{"formula": "amorphous InGaZnO4 of low density (5.53 g/cm³)", "case": "Ga atom (bonded to 4 O at 1.83 to 1.86 Å), defect-free, quenched sample 5", "xc": "r2SCAN", "remark": "such values missed their lab check; a learned potential made the glass", "NQCC C_Q for Ga-71 [MHz]": -5.4, "η (EFG)": 0.16}